Sb2Po2S [R-3m]
functional: r²SCAN+rVV10
mean Bader charge on antimony atoms: 0.68 e
mean Bader charge on polonium atoms: -0.24 e
mean Bader charge on sulfur atoms: -0.89 e

MnPd9Te2 (manganese palladium telluride) [P4/mmm]
functional: r²SCAN
mean Bader charge on manganese atoms: 0.95 e
mean Bader charge on palladium atoms: -0.19 e
mean Bader charge on tellurium atoms: 0.36 e

xanthiosite (Ni3(AsO4)2) [P21/c]
functional: r²SCAN+U
mean Bader charge on nickel atoms: 1.39 e
mean Bader charge on arsenic atoms: 2.79 e
mean Bader charge on oxygen atoms: -1.22 e

Cu2HgI4 [P-42m]
functional: r²SCAN+rVV10
mean Bader charge on copper atoms: 0.38 e
mean Bader charge on mercury atoms: 0.41 e
mean Bader charge on iodine atoms: -0.29 e

La-Mg-In compound La2Mg15In2 [R-3m]
functional: r²SCAN
mean Bader charge on lanthanum atoms: 1.15 e
mean Bader charge on magnesium atoms: 0.91 e
mean Bader charge on indium atoms: -1.71 e

Y6Si2Te3Se [C2/m]
functional: r²SCAN+rVV10
mean Bader charge on yttrium atoms: 1.71 e
mean Bader charge on silicon atoms: -2.20 e
mean Bader charge on tellurium atoms: -1.43 e
mean Bader charge on selenium atoms: -1.57 e

CaY2InO (calcium yttrium indium oxide) [P4/mmm]
functional: r²SCAN
mean Bader charge on calcium atoms: 1.26 e
mean Bader charge on yttrium atoms: 1.39 e
mean Bader charge on indium atoms: -2.45 e
mean Bader charge on oxygen atoms: -1.59 e

RbSrPu2I8 (rubidium strontium plutonium iodide) [P2/m]
functional: r²SCAN+U
mean Bader charge on rubidium atoms: 0.83 e
mean Bader charge on strontium atoms: 1.57 e
mean Bader charge on plutonium atoms: 1.67 e
mean Bader charge on iodine atoms: -0.72 e

Y2Ni17 [P63/mmc]
functional: r²SCAN
mean Bader charge on yttrium atoms: 1.76 e
mean Bader charge on nickel atoms: -0.21 e

C17H15BrO4 [Pc]
functional: r²SCAN+rVV10
mean Bader charge on carbon atoms: 0.22 e
mean Bader charge on hydrogen atoms: 0.06 e
mean Bader charge on oxygen atoms: -1.17 e
mean Bader charge on bromine atoms: -0.05 e

Ca3CuRhO6 (calcium copper rhodium oxide) [C2/c]
functional: r²SCAN
mean Bader charge on calcium atoms: 1.58 e
mean Bader charge on copper atoms: 1.07 e
mean Bader charge on rhodium atoms: 1.50 e
mean Bader charge on oxygen atoms: -1.22 e

V3SiC2 [P63/mmc]
functional: r²SCAN
mean Bader charge on vanadium atoms: 1.36 e
mean Bader charge on silicon atoms: -0.76 e
mean Bader charge on carbon atoms: -1.66 e

Ca3GaN3 [P21/c]
functional: r²SCAN
mean Bader charge on calcium atoms: 1.43 e
mean Bader charge on gallium atoms: 1.39 e
mean Bader charge on nitrogen atoms: -1.89 e

Pd7SnP2 (palladium tin phosphide) [I4/mmm]
functional: r²SCAN
mean Bader charge on palladium atoms: -0.12 e
mean Bader charge on tin atoms: 0.80 e
mean Bader charge on phosphorus atoms: 0.01 e

Y4GeN3 [P63/mmc]
functional: r²SCAN
mean Bader charge on yttrium atoms: 1.83 e
mean Bader charge on germanium atoms: -1.34 e
mean Bader charge on nitrogen atoms: -2.00 e

CaHfF6 (calcium hafnium fluoride) [Fm-3m]
functional: r²SCAN
mean Bader charge on calcium atoms: 1.73 e
mean Bader charge on hafnium atoms: 2.94 e
mean Bader charge on fluorine atoms: -0.78 e

Fe3Mn3Te2O16 [P1]
functional: r²SCAN+U
mean Bader charge on manganese atoms: 1.95 e
mean Bader charge on iron atoms: 1.94 e
mean Bader charge on tellurium atoms: 3.41 e
mean Bader charge on oxygen atoms: -1.16 e

NaBa4F10 [C2/m]
functional: r²SCAN
mean Bader charge on sodium atoms: 0.91 e
mean Bader charge on barium atoms: 1.72 e
mean Bader charge on fluorine atoms: -0.78 e

12R-Rb2LiFeF6 [R-3m]
functional: r²SCAN+U
mean Bader charge on rubidium atoms: 0.91 e
mean Bader charge on lithium atoms: 0.92 e
mean Bader charge on iron atoms: 2.11 e
mean Bader charge on fluorine atoms: -0.81 e

Y3ScMg12 [P4/mmm]
functional: r²SCAN
mean Bader charge on yttrium atoms: 1.01 e
mean Bader charge on scandium atoms: 0.86 e
mean Bader charge on magnesium atoms: -0.32 e

tetragonal BiOI [P4/nmm]
functional: r²SCAN+rVV10
mean Bader charge on bismuth atoms: 1.78 e
mean Bader charge on oxygen atoms: -1.24 e
mean Bader charge on iodine atoms: -0.53 e

Sc2Ru4Al3 [P-3m1]
functional: r²SCAN
mean Bader charge on scandium atoms: 1.51 e
mean Bader charge on ruthenium atoms: -1.82 e
mean Bader charge on aluminum atoms: 1.43 e

Sr3Ga2Se6O18 [R-3c]
functional: r²SCAN
mean Bader charge on strontium atoms: 1.71 e
mean Bader charge on gallium atoms: 2.07 e
mean Bader charge on selenium atoms: 2.04 e
mean Bader charge on oxygen atoms: -1.19 e

EuSc2O4 (europium scandium oxide) [Fd-3m]
functional: r²SCAN
mean Bader charge on europium atoms: 1.58 e
mean Bader charge on scandium atoms: 2.07 e
mean Bader charge on oxygen atoms: -1.43 e

Cr2W3O12 (chromium tungsten oxide) [R-3]
functional: r²SCAN+U
mean Bader charge on chromium atoms: 2.02 e
mean Bader charge on tungsten atoms: 3.06 e
mean Bader charge on oxygen atoms: -1.10 e

Mn12Rh4N [P2/m]
functional: r²SCAN
mean Bader charge on manganese atoms: 0.52 e
mean Bader charge on rhodium atoms: -1.17 e
mean Bader charge on nitrogen atoms: -1.60 e

Cu5Sn [F-43m]
functional: r²SCAN
mean Bader charge on copper atoms: -0.08 e
mean Bader charge on tin atoms: 0.39 e

ordered Mg0.8Zn0.2Pt [P4/mmm]
functional: r²SCAN
mean Bader charge on magnesium atoms: 1.62 e
mean Bader charge on platinum atoms: -1.43 e
mean Bader charge on zinc atoms: 0.67 e

CrHf3Te8 (chromium hafnium telluride) [R-3m]
functional: r²SCAN+rVV10
mean Bader charge on chromium atoms: 1.01 e
mean Bader charge on hafnium atoms: 1.80 e
mean Bader charge on tellurium atoms: -0.80 e

Ag3Br3Cl2 [Cm]
functional: r²SCAN+rVV10
mean Bader charge on silver atoms: 0.67 e
mean Bader charge on bromine atoms: -0.33 e
mean Bader charge on chlorine atoms: -0.51 e

Rh4BiSb12 (rhodium bismuth antimonide) [Im-3]
functional: r²SCAN
mean Bader charge on rhodium atoms: -0.57 e
mean Bader charge on bismuth atoms: 0.25 e
mean Bader charge on antimony atoms: 0.17 e

Ba3Ga2Si2 (barium gallium silicide) [Immm]
functional: r²SCAN
mean Bader charge on barium atoms: 1.17 e
mean Bader charge on gallium atoms: -0.46 e
mean Bader charge on silicon atoms: -1.29 e